DFT results

crystal, symmetry, system, method, remark, result
AlTa2 (101) surface, I4/mcm, film thickness 13.9 Å, PBEsol, -, density of electronic states g(E) within roughly 0.2 eV on either side of the Fermi level 0.788 states/eV per atom
InGa7P5As3, Pm, "Sn substituting for Ga (site 2 of 7), 1 in 28", TM, doubtful: it includes the strain energy of another functional's geometry, substitutional energy 1.4 eV
MnYSiN (100) surface, P4/nmm, film thickness 5.4 Å, MACE-MPA-0 (machine-learned potential), -, surface formation energy 1.8 J/m^2
Ge15C, P1, "neutral germanium-site vacancy (site 2 of 15), 32 atoms per supercell", HSE06, -, density of electronic states g(E) within roughly 0.4 eV on either side of the Fermi level 0.145 states/eV per atom